First-principles data

## Mg2Sc3TiS8 [R-3m]
DFT (r2SCAN) results
electron effective mass mn* (density of states): 0.76 m_0
NC (300 K): 1.7e+19 cm⁻³
spacing of the two lowest conduction bands in the spin channel of the CBM: 0.00 eV
ΔE from CBM to opposite-spin CBM: 0.31 eV
mh: 4.5 m_0
DOS effective mass m*_DOS (holes): 6.6 m_0

## pyrochlore In2Ru2O7
DFT (r2SCAN) results
electron effective mass mn* (density of states): 4.7 m_0
NC (300 K): 2.5e+20 cm⁻³
spacing of the two lowest conduction bands in the spin channel of the CBM: 0.07 eV
mh: 1.5 m_0
DOS effective mass m*_DOS (holes): 1.6 m_0
hole effective density of states (Nv) at room temperature: 5.1e+19 cm⁻³

## CaSb2H2F14 [P2_1/c]
DFT (r2SCAN) results
electron effective mass mn* (density of states): 0.94 m_0
NC (300 K): 2.3e+19 cm⁻³
ΔE to next CB: 0.44 eV
DOS effective mass m*_DOS (holes): 21 m_0
hole effective density of states (Nv) at room temperature: 2.4e+21 cm⁻³
energy separation ΔE to the next valence band: 0.00 eV

## zinc tin arsenide (ZnSnAs2) [P-4m2]
r²SCAN+rVV10 results
electron effective mass mn* (density of states): 0.028 m_0
NC (300 K): 1.2e+17 cm⁻³
ΔE to next CB: 1.23 eV
mh: 0.30 m_0
DOS effective mass m*_DOS (holes): 0.70 m_0
hole effective density of states (Nv) at room temperature: 1.5e+19 cm⁻³
measured: ZnSnAs2 (phase not stated): hole mass 0.35 m_e (5 to 200 K, transport)